First-principles data

compound  space group  system  theory  lattice thermal conductivity within one 100 nm grain (a) [W/(m K)]  lattice thermal conductivity within one 100 nm grain (b) [W/(m K)]  lattice thermal conductivity within one 100 nm grain (c) [W/(m K)]
CoTeO₄  P2₁/c, #14  600 K  r2SCAN+U  4.6  5.5  7.0
Nb₄Co₅Bi₅  I4̄, #82  300 K  r²SCAN  3.4  3.4  4.5